formula	symmetry	system	method	remark	result
the reaction 16/3 CuAl2(s) + [CuCl]4(g) → 4/3 AlCl3(s) + 28/3 CuAl(s)	-	-	r²SCAN+rVV10//rev-vdW-DF2	this method missed its lab check, putting depositions too far uphill	ΔE_rxn (electronic) -8.86 eV; Δ_rG at 200 °C, p_i = 1 bar for every gas -7.38 eV; Δ_rG at 300 °C, p_i = 1 bar for every gas -7.09 eV; Δ_rG at 400 °C, p_i = 1 bar for every gas -6.79 eV
a-SiO2 slab with 4.1 surface OH per nm²	-	reaction [C6H4N3]* + Mo(CO)6 → [C6H4N3]Mo(CO)5* + CO at a full inhibitor layer of benzotriazole (bound by benzotriazole + OH* → C6H4N3* + H2O; 2.1 per nm²), less one molecule per cell,, supercell area of 1.45 nm²	r²SCAN+rVV10	not checked against measurements; one patch of a glass that a learned potential made; the reference layer relaxed to a lower form; the slab has a lower form	ΔE_r for forming the adsorbed products from the non-interacting reactants 0.26 eV; energy of the separated products relative to the separated reactants 0.48 eV
Si(111), with one H on each top Si atom	-	band of the symmetric Hf-Cl stretch of Cl bonded to Hf (one mode per cell) at the reacting site after the step Si-H* + HfCl4 → Si-HfCl3* + HCl, 1.2 nm² cell	r²SCAN+rVV10	not checked against measurements; this method's intensities are noisy on Si and Ge, and weak ones by twofold or more; the product may have lower forms	out-of-plane IR intensity per cell 13 km/mol
beta-silicon nitride	No. 176	substitutional Ta impurity at the Si site, M_tot = 1 μ_B at q = 0, M_tot = 0 μ_B at q = -1	r²SCAN + one-dimensional multiphonon theory with HSE06 coupling	the spin is unsure; a lower electronic state was found; from an extrapolated curve; other routes probably dominate; such values missed their lab check badly, and real capture can be far faster	σ_p (direct multiphonon, 300 K, q = -1) 3.1e-24 cm²
cubic yttrium oxide	No. 206	substitutional B impurity at the O site	G0W0@r²SCAN + r²SCAN relaxation energies	the host's gap may be too narrow; the carriers probably lie mostly on the host's atoms; not converged with the cell's size; not checked against measurements	(3+/2+) CTL above the VBM 3.84 eV
a-Al2O3 slab with 7.2 surface OH per nm²	-	reaction [C2H5O]* + Mo(cht)(CO)3 → [C2H5O]Mo(cht)(CO)2* + CO (Mo(cht)(CO)3 = tricarbonyl(cycloheptatriene)molybdenum) at a full inhibitor layer of ethanol (bound by EtOH + OH* → C2H5O* + H2O; 5.4 per nm²), less one molecule per cell,, 1.11 nm² surface unit cell, gas-phase pressure of 10 Pa	transition-state theory on ωB97M-V//r²SCAN+rVV10	not checked against measurements; a spectator ligand has slipped on or left its metal; from a constrained structure, not a true saddle; one patch of a glass that a learned potential made; the slab has a lower form; with estimated vibrations	activation energy of the reaction from the adsorbed state, from the local Arrhenius slope at 250 °C 1.19 eV; log10 k_fwd (k_fwd in s⁻¹, adsorbed reactant) at 250 °C 1.7; log10 k_r (reverse reaction, k_r in s⁻¹) at 250 °C 9.3; log10 of the reaction probability at 250 °C -8.2
the aqueous cleavage of the Si-N bond of Si(NH2)3-NHSiH3 (a cluster model of silicon nitride) by HF with acetic acid	-	3 further explicit waters, etchant at 1 mol/L, its parts already together, an alternative to the lowest path found, associative path	PBE0-D3(BJ)/SMD//B3LYP-D4	this method missed its lab check; ωB97M-V's Si-N barriers are far below those from measured etch rates	overall free-energy barrier ΔG‡ (25 °C, largest climb from the reactants or any earlier minimum) 52.7 kJ/mol
gas-phase reaction Mg(SiMe3)2 → Mg(SiMe3) + SiMe3	-	-	PBE0-D3(BJ)	-	Mg-Si bond length to the leaving ligand in the reactant 2.616 angstrom; total Mayer-Wiberg bond order to the leaving ligand 0.54; reciprocal of the compliance constant of the bond that breaks 86 N/m; net Bader charge on the leaving group in the reactant -0.67 e; unrelaxed electronic dissociation energy 219 kJ/mol
layer of SiO2 on top of Si3N4	-	Si atom (bonded to 1 O at 1.57 Å and 3 N at 1.67 to 1.89 Å; 2.5 Å from the defect's centre; 0.4 Å into the amorphous Si3N4 from the interface) at an O vacancy (charge +2; 1.4 Å into the amorphous SiO2 from the interface) in a stack	HSE06	one small model of the interface	ground-state Si partial charge from intrinsic atomic orbitals 1.59 e
gaseous AsOI2	-	name: diiodooxoarsenic	B2GP-PLYP-D3(BJ)//ωB97X-D3(BJ)	not checked against measurements; probably a little low, as the bonds to iodine come out too short	vertical electron affinity EA_v 3.56 eV; E(neutral) − E(anion) at the anion's equilibrium geometry 4.41 eV
breakdown of RuO(OH) already adsorbed on ruthenium (10-11) into RuO* and OH*	-	-	RPBE//rev-vdW-DF2	-	transition-state energy relative to the adsorbed reactant 0.66 eV
clean TiN(100)	-	reaction SiMe2(NMe2)2 → SiMe2(NMe2)* + NMe2* (SiMe2(NMe2)2 = bis(dimethylamino)dimethylsilane), 1.16 nm² surface unit cell, gas-phase pressure of 10 Pa	transition-state theory on optB88-vdW//r²SCAN+rVV10	r2SCAN+rVV10 missed its lab check on sticking probabilities	activation energy of the reaction from the adsorbed state, from the local Arrhenius slope at 250 °C 0.99 eV; log10 k_fwd (k_fwd in s⁻¹, adsorbed reactant) at 250 °C 1.5; log10 k_r (reverse reaction, k_r in s⁻¹) at 250 °C -0.2; log10 of the one-way (forward) rate per site in s⁻¹ at 250 °C, with no reverse reaction -2.4